Simulation summary

According to r2SCAN+rVV10, one Sn atom on free-standing monolayer 1H-MoS2 with three empty S columns about one ring (where it lands) (remark: this method missed its lab check) has an out-of-plane distance from the centre plane of the sheet of 2.41 Å.
According to r2SCAN+rVV10, one In atom on free-standing monolayer 1H-MoSe2 with two Se vacancies, one in each face and as close as they can be (at the transition state for passing through) (remark: the top is a crossing of two electronic states) has an out-of-plane distance from the centre plane of the sheet of 1.68 Å, a Bader partial charge of indium of 0.35 e, a Hirshfeld magnetic moment of In of 0.00 μ_B, a net magnetic moment (spin) of 1 μ_B, a nearest-neighbour In–Mo distance of 2.66 Å and an energy cost of deforming the sheet of 3.36 eV.
At the r2SCAN+rVV10 level, one Sr atom on a free-standing trigonal-prismatic (1H) WS2 monolayer lacking one S atom in the upper face and the S atom directly beneath it (where the adatom comes to rest) (remark: this method missed its lab check) shows an out-of-plane distance from the centre plane of the sheet of 2.81 Å.
At the r2SCAN+rVV10 level, one Bi atom on free-standing graphene with a divacancy whose 4 rim atoms are alternately substituted by N and O (where the adatom comes to rest) (remark: this method missed its lab check) shows an out-of-plane distance from the centre plane of the sheet of 2.06 Å.
According to r2SCAN+rVV10, one Bi atom on a free-standing trigonal-prismatic (1H) WSe2 monolayer lacking one Se atom in the upper face and the Se atom directly beneath it (where the adatom comes to rest) (remark: this method missed its lab check) has an out-of-plane distance from the centre plane of the sheet of 2.33 Å.
At the r2SCAN+rVV10 level, a single Cu atom adsorbed on a free-standing 1H-MoS2 monolayer containing one substitutional Nb at one Mo site (where the adatom comes to rest) (remark: this method missed its lab check) shows an out-of-plane distance from the centre plane of the sheet of 2.66 Å.
According to r2SCAN+rVV10, one He atom on unsupported pristine monolayer WSe2 in the 1H phase (activated complex for permeation) (remark: the top may be in a higher spin state) has an out-of-plane distance from the sheet's midplane of 0.72 Å, an AIM atomic charge q(He) of -0.12 e, a minimum interatomic distance d_min between guest helium and the sheet's tungsten of 1.84 Å, a hole enlargement (displacement away from the guest in the sheet plane, averaged over the nearest atoms) of 0.13 Å, a maximum displacement of the membrane atoms of 0.23 Å and a substrate deformation energy of 0.99 eV.
According to r2SCAN+rVV10, one Co atom on substrate-free monolayer 1H-MoSe2 with a Mo-centred vacancy complex that includes all six Se neighbours, three from each face (where the adatom comes to rest) (remark: this method missed its lab check) has an out-of-plane distance from the centre plane of the sheet of 0.72 Å.
At the r2SCAN+rVV10 level, lone iron adatom on suspended monolayer graphene with a subnanometre one-ring pore (six C atoms removed) whose 6 edge atoms are each capped by one fluorine atom (where the adatom comes to rest) (remark: this method missed its lab check) shows an out-of-plane distance from the centre plane of the sheet of 1.90 Å.
At the r2SCAN+rVV10 level, one Pt atom on substrate-free monolayer 1H-MoSe2 with a Mo-centred vacancy complex that includes all six Se neighbours, three from each face (where the adatom comes to rest) (remark: this method missed its lab check) shows an out-of-plane distance from the centre plane of the sheet of 0.00 Å.
At the r2SCAN+rVV10 level, one Re atom on free-standing pristine monolayer 1T-PtSe2 (where it lands) (remark: this method missed its lab check) shows an out-of-plane distance from the centre plane of the sheet of 0.93 Å.
According to r2SCAN+rVV10, single Cr atom on freestanding graphene containing a C monovacancy at 6% biaxial tension (at the energy maximum along the penetration reaction coordinate) has an out-of-plane distance from the centre plane of the sheet of 0.00 Å, a Bader partial charge of chromium of 1.21 e, a Hirshfeld magnetic moment of Cr of 2.62 μ_B, a net magnetic moment (spin) of 2 μ_B, a nearest-neighbour Cr–C distance of 1.83 Å and an energy cost of deforming the sheet of 0.33 eV.
At the r2SCAN+rVV10 level, one Si atom on free-standing graphene with a single C vacancy (where it lands) shows an out-of-plane distance from the sheet's midplane of 0.90 Å, an AIM atomic charge q(Si) of 2.33 e, a magnetic moment in the PAW sphere of Si of 0.00 μB, a minimum interatomic distance d_min between guest silicon and the sheet's carbon of 1.74 Å, a maximum displacement of the membrane atoms of 0.78 Å and a net spin moment of 0.00 μ_B.
According to r2SCAN+rVV10, a lone silver (Ag) atom on free-standing pristine monolayer h-BN, lattice stretched 6% in both in-plane directions (at the energy maximum along the penetration reaction coordinate) has an out-of-plane distance from the centre plane of the sheet of 0.06 Å, a Bader partial charge of silver of 0.35 e, a Hirshfeld magnetic moment of Ag of 0.25 μ_B, a net magnetic moment (spin) of 1 μ_B, a nearest-neighbour Ag–B distance of 2.00 Å and a nearest-neighbour Ag–N distance of 2.04 Å.
According to r2SCAN+rVV10, one Na atom on free-standing pristine graphene, at 6% biaxial tension (at the transition state for passing through) has an out-of-plane distance from the centre plane of the sheet of 0.21 Å, a Bader partial charge of sodium of 0.81 e, a Hirshfeld magnetic moment of Na of 0.06 μ_B, a net magnetic moment (spin) of 1 μ_B, a nearest-neighbour Na–C distance of 2.09 Å and an energy cost of deforming the sheet of 10.73 eV.
According to r2SCAN+rVV10, one Ni atom on free-standing pristine graphene (where it lands) (remark: this method missed its lab check) has an out-of-plane distance from the centre plane of the sheet of 1.52 Å.
At the r2SCAN+rVV10 level, one Ru adatom on free-standing monolayer 1H-MoS2 with two S vacancies, one per face at the closest possible separation, under 4% biaxial tensile strain (at the energy maximum along the penetration reaction coordinate) shows an out-of-plane distance from the centre plane of the sheet of 0.00 Å, a Bader partial charge of ruthenium of -0.37 e, a nearest-neighbour Ru–Mo distance of 2.33 Å and an energy cost of deforming the sheet of 1.75 eV.
At the r2SCAN+rVV10 level, an Nb adatom on suspended graphene with a double vacancy in which 4 of the edge carbons are substituted by N (where the adatom comes to rest) (remark: this method missed its lab check) shows an out-of-plane distance from the centre plane of the sheet of 0.91 Å.
According to r2SCAN+rVV10, one Rh atom on a free-standing trigonal-prismatic (1H) MoTe2 monolayer lacking one Te atom in the upper face and the Te atom directly beneath it (where the adatom comes to rest) (remark: this method missed its lab check) has an out-of-plane distance from the centre plane of the sheet of 1.92 Å.
At the r2SCAN+rVV10 level, one manganese atom on an unsupported, defect-free monolayer of 1T-HfS2 (at the energy maximum along the penetration reaction coordinate) shows an out-of-plane distance from the centre plane of the sheet of 0.00 Å, a Bader partial charge of manganese of 0.72 e, a Hirshfeld magnetic moment of Mn of 3.49 μ_B, a net magnetic moment (spin) of 3 μ_B, a nearest-neighbour Mn–S distance of 2.31 Å and a nearest-neighbour Mn–Hf distance of 2.54 Å.
According to r2SCAN+rVV10, one Cr atom on substrate-free monolayer 1H-MoS2 with a Mo-centred vacancy complex that includes all six S neighbours, three from each face (where the adatom comes to rest) (remark: this method missed its lab check) has an out-of-plane distance from the centre plane of the sheet of 0.00 Å.
At the r2SCAN+rVV10 level, single Y adatom on a free-standing pristine hexagonal SiO2 bilayer (at the energy maximum along the penetration reaction coordinate) (remark: the path didn't fully converge) shows an out-of-plane distance from the centre plane of the sheet of 0.01 Å, a Bader partial charge of yttrium of 0.84 e, a Hirshfeld magnetic moment of Y of 0.65 μ_B, a net magnetic moment (spin) of 1 μ_B, a nearest-neighbour Y–O distance of 2.65 Å and a nearest-neighbour Y–Si distance of 3.13 Å.
At the rev-vdW-DF2 level, one Na atom on substrate-free monolayer 1H-TaS2 with one vacant Ta site (where the adatom comes to rest) (remark: the same calculation in r2SCAN+rVV10 missed its lab check) shows an out-of-plane distance from the centre plane of the sheet of 3.50 Å.
According to r2SCAN+rVV10, lone aluminum adatom on suspended monolayer graphene with a subnanometre one-ring pore (six C atoms removed) whose 6 edge atoms are each capped by one hydrogen atom (where the adatom comes to rest) (remark: this method missed its lab check) has an out-of-plane distance from the centre plane of the sheet of 1.83 Å.
According to r2SCAN+rVV10, one cesium atom on an unsupported, defect-free monolayer of 1T-HfSe2 (at the energy maximum along the penetration reaction coordinate) has an out-of-plane distance from the centre plane of the sheet of 0.22 Å, a Bader partial charge of cesium of 0.64 e, a nearest-neighbour Cs–Hf distance of 2.85 Å, a nearest-neighbour Cs–Se distance of 2.99 Å and an energy cost of deforming the sheet of 4.97 eV.
According to r2SCAN+rVV10, one Cs atom on free-standing graphene with a divacancy (where it lands) (remark: this method missed its lab check) has an out-of-plane distance from the centre plane of the sheet of 2.70 Å.
At the r2SCAN+rVV10 level, one Bi atom on a free-standing trigonal-prismatic (1H) MoS2 monolayer lacking one S atom in the upper face and the S atom directly beneath it (at the energy maximum along the penetration reaction coordinate) shows an out-of-plane distance from the centre plane of the sheet of 0.00 Å, a Bader partial charge of bismuth of -0.04 e, a Hirshfeld magnetic moment of Bi of 0.01 μ_B, a net magnetic moment (spin) of 1 μ_B, a nearest-neighbour Bi–Mo distance of 2.55 Å and an energy cost of deforming the sheet of 5.21 eV.
According to r2SCAN+rVV10, one Pb atom on free-standing pristine monolayer GaS (where it lands) (remark: this method missed its lab check) has an out-of-plane distance from the centre plane of the sheet of 4.99 Å.
At the r2SCAN+rVV10 level, isolated Ta atom on free-standing monolayer h-BN with a tetravacancy (one N and its 3 neighbours removed) whose 6 rim sites are occupied by O (at the global minimum of the potential energy surface) shows an out-of-plane distance from the centre plane of the sheet of 0.37 Å, a Bader partial charge of tantalum of 0.89 e, a Hirshfeld magnetic moment of Ta of 2.65 μ_B, a net magnetic moment (spin) of 3 μ_B, a nearest-neighbour Ta–O distance of 2.15 Å and a nearest-neighbour Ta–B distance of 2.16 Å.
According to r2SCAN+rVV10, one Sc atom on free-standing graphene with a trivacancy (where it lands) (remark: this method missed its lab check) has an out-of-plane distance from the centre plane of the sheet of 0.56 Å.
At the r2SCAN+rVV10 level, one He atom on free-standing pristine monolayer 1T-PtSe2 (physisorbed configuration) shows an out-of-plane distance from the sheet's midplane of 4.63 Å, an AIM atomic charge q(He) of 0.00 e, a minimum interatomic distance d_min between guest helium and the sheet's selenium of 3.86 Å, a maximum displacement of the membrane atoms of 0.00 Å and a net spin moment of 0.00 μ_B.
At the r2SCAN+rVV10 level, single Fe atom on freestanding 1T-TiS2 monolayer with two S vacancies at nearest sites on opposite faces (at the energy maximum along the penetration reaction coordinate) shows an out-of-plane distance from the centre plane of the sheet of 2.14 Å, a Bader partial charge of iron of 0.57 e, a Hirshfeld magnetic moment of Fe of 3.15 μ_B, a net magnetic moment (spin) of 6 μ_B, a nearest-neighbour Fe–S distance of 2.24 Å and a nearest-neighbour Fe–Ti distance of 2.47 Å.